First-principles data

r2SCAN+rVV10 predicts that interstitial Mg in Cd2ZnSe2S (Cmc21) has a Mg-induced change in net cell magnetic moment (one atom added) of 0.00 μ_B.
r²SCAN gives Mg in an interstitial position (Mg_i) in Sr2Fe2OSe2F2 (I4/mmm) a Mg-induced change in net cell magnetic moment (one atom added) of 0.00 μ_B.
r²SCAN gives Mg in an interstitial position (Mg_i) in Ba2Fe6O11 (Pnnm) a Mg-induced change in net cell magnetic moment (one atom added) of 1.86 μ_B.
r²SCAN gives interstitial Mg in HfNbO4 (I41md) a Mg-induced change in net cell magnetic moment (one atom added) of 0.00 μ_B.
r²SCAN gives interstitial Mg in Fe2Co3 (I4/mmm) a Mg-induced change in net cell magnetic moment (one atom added) of -0.52 μ_B.
r²SCAN predicts that Mg in an interstitial position (Mg_i) in Fe3AlSi2 (P4/mmm) has a Mg-induced change in net cell magnetic moment (one atom added) of 7.57 μ_B.